α-cristobalite SiO2(101) with 4.9 single silanols per nm², band of the symmetric C-H stretch of CH3 bonded to C (mixed with the antisymmetric C-H stretch of CH2 bonded to C and N; 3 modes per cell) at the reacting site after the step O-H* + Hf(NEtMe)4 → O-Hf(NEtMe)3* + HNEtMe, 1.6 nm² cell
functional: r2SCAN+rVV10
remark: the product may have lower forms
mean length of the bonds involved in the stretch: 1.094 Å
Cartesian interatomic force constant along the bond: 29.6 eV/Å²

(2×1)-reconstructed Si(100) surface with each dimer atom capped by a single H, band of the C-C stretch of CH3 bonded to C (mixed with the N-C stretch of CH3 bonded to N; N-C stretch of CH2 bonded to C and N; the 2nd highest in wavenumber of 3 such; one mode per cell) at the reacting site after the step Si-H* + Hf(NEtMe)4 → Si-Hf(NEtMe)3* + HNEtMe, computational cell 1.2 nm² in area
functional: GGA-PBEsol
remark: the product may have lower forms
mean length of the bonds involved in the stretch: 1.521 Å

Si3N4 (amorphous, surface NH2: 4.3 nm⁻², surface NH: 4.3 nm⁻²), band of the symmetric N-H stretch of NH2 bonded to Si (2 modes per cell) at the reacting site before the step N-H* + HfCl4 → N-HfCl3* + HCl, computational cell 1.2 nm² in area
functional: r2SCAN+rVV10
remark: one small patch, and a learned potential made the glass
mean length of the bonds involved in the stretch: 1.013 Å
Cartesian interatomic force constant along the bond: 41.3 eV/Å²